Computed values

## La6 O1 S1 Te4 (C2/m, monoclinic)
DFT-PBEsol results
remark: without LO-TO splitting
highest-frequency Γ mode without LO–TO splitting: 274 cm-1

## Cu1 F5 Rb2 (P4/mmm, tetragonal)
SevenNet-l3i5 (machine-learned potential) results
remark: not the ground state
lowest zone-centre optic mode frequency (negative when imaginary): 61.36 cm-1